DFT results

| crystal | symmetry | functional | shear elastic modulus [GPa] | elastic modulus [GPa] | Poisson's ratio ν | ρ [g cm⁻³] | bulk modulus under hydrostatic loading [GPa] | Ranganathan–Ostoja-Starzewski anisotropy index |
|---|---|---|---|---|---|---|---|---|
| Mg4GeSi | R-3m | DFT (r2SCAN) | 50.4 | 117 | 0.16 | 2.57 | 57.0 | 0.00 |
| Pt6InAs | P4/mmm | DFT (r2SCAN) | 37.2 | 106 | 0.42 | 17.8 | 217 | 1.1 |